{"formula": "perovskite SrTiO3 with 3 Ba for Sr in 4 formula units", "case": "lowest arrangement found, (001) film clamped to the lattice of SrRuO3, space group P4mm", "xc": "r²SCAN+rVV10", "remark": "not checked against measurements; for one orientation of the dopants", "energy of the strained cell relative to the stress-free cell [meV per formula unit]": 19.1, "average biaxial stress (+ tensile, − compressive) [GPa]": -3.5, "biaxial strain ε (ε > 0 for tension) [%]": -1.72}
{"formula": "Al-substituted rutile TiO2 with interstitial hydrogen (8-f.u. supercell, 1 Al_Ti, 1 H_i)", "case": "lowest-energy arrangement considered, 0% biaxial epitaxial strain, (001) film, SG P1", "xc": "r²SCAN+rVV10", "remark": "not checked against measurements", "energy of the strained cell relative to the stress-free cell [meV per formula unit]": 0.0, "average biaxial stress (+ tensile, − compressive) [GPa]": 0.0}
{"formula": "rutile TiO2", "case": "(001) film strained 50% of the way to the lattice of RuO2, space group P42/mnm", "xc": "r²SCAN+rVV10", "remark": "not checked against measurements", "energy of the strained cell relative to the stress-free cell [meV per formula unit]": 12.6, "average biaxial stress (+ tensile, − compressive) [GPa]": -5.3, "biaxial strain ε (ε > 0 for tension) [%]": -1.29}
{"formula": "TiO2 crystallized in the anatase phase", "case": "(112) film, -0.5% epitaxial strain, C2/c structure", "xc": "PBEsol", "remark": "not checked against measurements", "energy of the strained cell relative to the stress-free cell [meV per formula unit]": 1.2, "average biaxial stress (+ tensile, − compressive) [GPa]": -1.1}
{"formula": "RP-structured Sr4Ti3O10", "case": "(001) film at +3% biaxial strain, space group Aea2", "xc": "LDA", "remark": "not checked against measurements; the Ruddlesden-Popper cell can't hold tilts that may lower it", "energy of the strained cell relative to the stress-free cell [meV per formula unit]": 290.8, "average biaxial stress (+ tensile, − compressive) [GPa]": 6.4}
{"formula": "SrSnO3 perovskite", "case": "biaxially strained (001) film, ε = +1%, Pnma structure", "xc": "PBEsol", "remark": "not checked against measurements", "energy of the strained cell relative to the stress-free cell [meV per formula unit]": 10.3, "average biaxial stress (+ tensile, − compressive) [GPa]": 2.6}
{"formula": "rutile TiO2 with 1 Ti replaced by Si in a supercell of 8 formula units", "case": "coherent (101) epitaxy on IrO2, no misfit relaxation, film symmetry P-1", "xc": "r²SCAN+rVV10", "remark": "not checked against measurements", "energy of the strained cell relative to the stress-free cell [meV per formula unit]": 4.4, "average biaxial stress (+ tensile, − compressive) [GPa]": 0.4, "film in-plane strain set through the basal cell parameter (positive in tension) [%]": -1.44, "c-parameter misfit strain imposed on the film plane (+ tensile, − compressive) [%]": 8.20}
{"formula": "rutile TiO2 with 1 Zr for Ti in 8 formula units", "case": "(110) film clamped to the lattice of MoO2, space group Cm", "xc": "PBEsol", "remark": "not checked against measurements; for one orientation of the dopants", "energy of the strained cell relative to the stress-free cell [meV per formula unit]": 210.7, "average biaxial stress (+ tensile, − compressive) [GPa]": -13.6, "film in-plane strain set through the basal cell parameter (positive in tension) [%]": 4.56, "c-parameter misfit strain imposed on the film plane (+ tensile, − compressive) [%]": -6.96}
{"formula": "Ruddlesden-Popper Ba3Ti2O7", "case": "(001) film at +2% biaxial strain, space group Fmm2", "xc": "r²SCAN+rVV10", "remark": "not checked against measurements", "energy of the strained cell relative to the stress-free cell [meV per formula unit]": 67.7, "average biaxial stress (+ tensile, − compressive) [GPa]": 2.9}
{"formula": "rutile TiO2 with 1 Ge for Ti in 8 formula units", "case": "(110) film clamped to the lattice of MoO2, space group Cm", "xc": "r²SCAN+rVV10", "remark": "not checked against measurements; for one orientation of the dopants", "energy of the strained cell relative to the stress-free cell [meV per formula unit]": 171.2, "average biaxial stress (+ tensile, − compressive) [GPa]": -7.6, "film in-plane strain set through the basal cell parameter (positive in tension) [%]": 6.22, "c-parameter misfit strain imposed on the film plane (+ tensile, − compressive) [%]": -5.57}
{"formula": "perovskite cell of 4 SrTiO3 units with 1 of its titanium atoms replaced by zirconium", "case": "P1 film, (111) orientation, epitaxially clamped to SrRuO3", "xc": "PBEsol", "remark": "not checked against measurements; for one orientation of the dopants", "energy of the strained cell relative to the stress-free cell [meV per formula unit]": 16.6, "average biaxial stress (+ tensile, − compressive) [GPa]": -3.6, "biaxial strain ε (ε > 0 for tension) [%]": -1.20}
{"formula": "SrZrO3 perovskite", "case": "biaxially strained (110) film, ε = -2%, Pnma structure", "xc": "r²SCAN+rVV10", "remark": "not checked against measurements", "energy of the strained cell relative to the stress-free cell [meV per formula unit]": 44.3, "average biaxial stress (+ tensile, − compressive) [GPa]": -5.9}